Computed values

According to HSE06, a Si atom (bonded to 1 H at 1.47 Å and 3 N at 1.69 to 1.74 Å; 5.1 Å into the amorphous Si3N4 from the interface at the N face (000-1) of GaN) in a stack of Si3N4 on the polar faces of GaN (remark: one small model of the interface) has an intrinsic-atomic-orbital (IAO) charge of Si (ground state) of 1.24 e.

At the B3LYP-D4/C-PCM with 12 explicit outer waters level, [Ga(NH₂OH)₂(H₂O)₄]3+ in water (octahedral, singlet, ligand bound by 2 O on N, protonated at amine N ×2; ligand, in any protonation state: hydroxylamine) shows a mean bond length from Ga to the ligand's O on N of 1.977 Å, a mean bond length from Ga to water of 2.016 Å, a number of hydrogen bonds donated to the outer waters of 11 and a number of hydrogen bonds accepted from the outer waters of 3.

At the PBE0-D3(BJ) level, gaseous AlH(CH3)Br shows a dipole moment of 1.85 D, a HOMO energy of -8.00 eV, a calculated HOMO-LUMO gap of 6.70 eV, a zero-point energy of 113.2 kJ/mol and a standard entropy at 298 K of 322 J/(mol K).

At the ωB97M(2)//PBE0-D3(BJ) level, the gas-phase reaction BH2(OEt) → BH(OEt) + H (remark: not checked against measurements) shows a bond dissociation enthalpy at 298 K of 436.3 kJ/mol.